First-principles data

## monoclinic FeCoSe4 [P2/m, #10]
r²SCAN+rVV10 results
log moment slope with log volume: 1.58
hydrostatic bulk modulus: 44.0 GPa

## monoclinic V6AgO15 [Cm, #8]
r²SCAN+U results
log moment slope with log volume: 0.03
hydrostatic bulk modulus: 79.0 GPa

## monoclinic Pt6CoMo [C2/m, #12]
r2SCAN results
log moment slope with log volume: 0.63
hydrostatic bulk modulus: 260 GPa

## monoclinic PtNiCo6 [C2/m, #12]
r2SCAN results
log moment slope with log volume: 0.46
hydrostatic bulk modulus: 210 GPa

## ErGa [Cmcm]
r2SCAN results
remark: 4f moments left out
log moment slope with log volume: -0.38
hydrostatic bulk modulus: 76.6 GPa

## orthorhombic Sn3MnSe4 [Cmmm, #65]
r²SCAN+rVV10 results
log moment slope with log volume: 0.15
hydrostatic bulk modulus: 59.2 GPa

## orthorhombic Cr2MnSbO8 [Cmmm, #65]
r²SCAN+U results
log moment slope with log volume: 0.57
hydrostatic bulk modulus: 228 GPa

## tetragonal MnCaAs2 [P4/nmm, #129]
r2SCAN results
log moment slope with log volume: 0.37
hydrostatic bulk modulus: 54.4 GPa

## tetragonal RhFe6V [P4/mmm, #123]
r2SCAN results
log moment slope with log volume: 0.68
hydrostatic bulk modulus: 179 GPa

## orthorhombic Ga3Ru2Ba [Cmcm, #63]
r2SCAN results
log moment slope with log volume: 11.9
hydrostatic bulk modulus: 94.4 GPa

## monoclinic GeV2S4 [C2/m, #12]
r2SCAN results
log moment slope with log volume: 0.24
hydrostatic bulk modulus: 59.4 GPa

## La3GaO [C2/m]
r²SCAN+rVV10 results
log moment slope with log volume: 0.82
hydrostatic bulk modulus: 35.1 GPa

## monoclinic C12H8MnN8 [P2_1, #4]
r²SCAN+rVV10 results
log moment slope with log volume: 0.02
hydrostatic bulk modulus: 16.2 GPa

## cubic V4CuSe8 [F-43m, #216]
r2SCAN results
log moment slope with log volume: 0.56
hydrostatic bulk modulus: 65.9 GPa

## LaYCo2Ge2C [Cm]
r2SCAN results
log moment slope with log volume: 2.65
hydrostatic bulk modulus: 96.8 GPa

## monoclinic Mo2Gd2C3 [C2/m, #12]
r2SCAN results
log moment slope with log volume: 0.02
hydrostatic bulk modulus: 155 GPa

## trigonal TaCu2Sr3O9 [P-3m1, #164]
r2SCAN results
log moment slope with log volume: 4.89
hydrostatic bulk modulus: 156 GPa

## HfZr3V8 [R3m]
r2SCAN results
log moment slope with log volume: 3.45
hydrostatic bulk modulus: 105 GPa

## trigonal bismuth manganese oxynitrate [P312, #149]
r²SCAN+U+rVV10 results
log moment slope with log volume: 0.24
hydrostatic bulk modulus: 93.5 GPa

## Mn6CoNi [P4/mmm]
r2SCAN results
log moment slope with log volume: 0.74
hydrostatic bulk modulus: 115 GPa

## tetragonal SnCo2La5 [I4/mcm, #140]
r2SCAN results
log moment slope with log volume: 2.44
hydrostatic bulk modulus: 43.6 GPa

## tetragonal AlIrNiTa [I-4m2, #119]
r2SCAN results
log moment slope with log volume: 0.18
hydrostatic bulk modulus: 233 GPa

## Fe2NiPd6 [Fmmm]
r2SCAN results
log moment slope with log volume: 0.15
hydrostatic bulk modulus: 181 GPa

## tetragonal Ni5GeSe2 [I4/mmm, #139]
r²SCAN+rVV10 results
log moment slope with log volume: 2.31
hydrostatic bulk modulus: 55.2 GPa